First-principles data

* AsTe6Ti2 [C2/m, No. 12]: r²SCAN+rVV10 wavelength (dip in reflectance) 600 nm, reflectance (dip in reflectance) 37 %
* Nb2Si5W4 [Ibam, No. 72]: r²SCAN permittivity at 633 nm (ε1) 4.5, permittivity at 633 nm (ε2) 20
* AsBr2La2 [P-3m1, No. 164]: r²SCAN+rVV10 wavelength (dip in reflectance) 610 nm, reflectance (dip in reflectance) 13 %
* ordered BaPd3Sb0.5As0.5 [R-3m, No. 166]: r²SCAN reflectance (450 nm) 45 %, reflectance (550 nm) 50 %, reflectance (633 nm) 47 %, reflectance (650 nm) 47 %
* InTe2Ti [P-3m1, No. 164]: r²SCAN+rVV10 magnetisation 0.084 T, spin polarisation at Fermi level 47 %
* Al3Bi3Y10 [P-62m, No. 189]: r²SCAN electrons outside the atoms per formula unit 0.23
* BaPd3Te2 [C2/m, No. 12]: r²SCAN absorption of a small sphere in water (400 to 700 nm) 13 μm²/μm³, absorption of a small sphere in water (700 to 1350 nm) 14 μm²/μm³
* Ga2NiSe4 [P1, No. 1]: r²SCAN volume 23.8 Å³/atom
* Al3Ge3Y [R-3, No. 148]: HSE06 calculated band gap 0.00 eV
* Ag7Pt3 [C2/m, No. 12]: r²SCAN plasma frequency 5.69 eV, rms Fermi velocity 8.07 ×10⁵ m/s, resistivity times mean free path 13.2 ×10⁻¹⁶ Ω m², lowest plasma frequency 5.40 eV, highest plasma frequency 6.00 eV, resistivity times mean free path along best axis 11.8 ×10⁻¹⁶ Ω m²
* MgNb5Ru6 [Immm, No. 71]: r²SCAN formation energy -0.31 eV/atom
* Lu2GeO5 [C2/c]: r²SCAN + spin-orbit coupling valence spin splitting 0.00 meV, valence spin splitting coefficient α 0.00 eV Å, conduction spin splitting 0.00 meV, conduction spin splitting coefficient α 0.00 eV Å
* K3TiS3 [C2/m]: r²SCAN+rVV10 volume 28.2 Å³/atom
* HfSeTe [P2_1/m, No. 11]: r²SCAN+rVV10 interband ε2 (0.5 eV) 0.17, interband ε2 (0.75 eV) 0.46, interband ε2 (1 eV) 1.1, interband ε2 (1.25 eV) 4.0, interband ε2 (1.5 eV) 13, interband ε2 (2 eV) 20
* BiAuS2 [Cm]: r²SCAN+rVV10 mean Bader basin volume (Bi) 23.2 Å³, mean Bader basin volume (Au) 24.3 Å³, mean Bader basin volume (S) 24.9 Å³
* Ca3Pd4P4 [Pmmm]: r²SCAN nearest neighbours (P–P) 2.25 Å, nearest neighbours (Pd–P) 2.34 Å, nearest neighbours (Ca–Pd) 3.05 Å, nearest neighbours (Ca–P) 3.06 Å
* Fe2InLa [Pmma, No. 51]: r²SCAN net magnetic moment 1.09 μB/atom
* CdO3S [R-3, No. 148]: r²SCAN energy above hull 110 meV/atom, cohesive energy 3.86 eV/atom, density 4.48 g/cm³
* Mn3O8P2 [P2_1/c, No. 14]: r²SCAN+U field gradient Vzz (P) 0.67 ×10²¹ V/m², field gradient's asymmetry (P) 0.77
* C14H15BrO4S [P-1, No. 2]: r²SCAN+rVV10 volume 10.0 Å³/atom
* In3K4O8Ru [R-3m, No. 166]: r²SCAN hole mass (in the ab plane) 4.1 m_e
* Mg2Cu4Zn3 [C2/m]: r²SCAN electrons per atom (filled shells, Cu 3d) 9.8, band centre from the Fermi level (filled shells, Cu 3d) -3.25 eV, electrons per atom (filled shells, Zn 3d) 10, band centre from the Fermi level (filled shells, Zn 3d) -7.73 eV
* In3La4Sn [I4/mmm, No. 139]: r²SCAN calculated band gap with spin-orbit coupling 0.00 eV
* Li3PdIn2O6 [C2/m]: r²SCAN mean electron effective mass 2.20 m_e
* Ac2Cs2HfS6 [C2/m, No. 12]: r²SCAN+rVV10 energy above hull 80 meV/atom, cohesive energy 5.18 eV/atom, density 4.88 g/cm³, formation energy with spin-orbit coupling -2.053 eV/atom
* Br12CaCd3Rb4 [Im-3m, No. 229]: r²SCAN+rVV10 distance to the next valence band 0.00 eV
* Ag9Ga2Zn [P4/mmm, No. 123]: r²SCAN reflectance (450 nm) 79 %, reflectance (550 nm) 87 %, reflectance (633 nm) 88 %, reflectance (650 nm) 88 %
* AlCr3FeMgO8 [P1, No. 1]: r²SCAN+U hole mass (at 9° from a) 12 m_e
* Al2CuO4 [I4_1/amd, No. 141]: r²SCAN shifted to the HSE06 gap refractive index at 589 nm (across c) 1.96, refractive index at 589 nm (along c) 1.91
* Cu2GePdSe4 [I-42m, No. 121]: r²SCAN absorption of a small sphere in water (400 to 700 nm) 19 μm²/μm³, absorption of a small sphere in water (700 to 1350 nm) 14 μm²/μm³
* Li2O7Si3 [Pbcm, No. 57]: r²SCAN gap slope with pressure 45.9 meV/GPa, calculated gap slope with log volume -3.40 eV, calculated least direct gap slope with log volume -2.91 eV, hydrostatic bulk modulus 74.1 GPa
* Bi3Cl4EuO4 [Pmm2, No. 25]: r²SCAN+rVV10 effective density of valence states at 300 K 1.4e+20 per cm³, distance to the next valence band of its spin 0.03 eV, distance to the valence top of the other spin 0.09 eV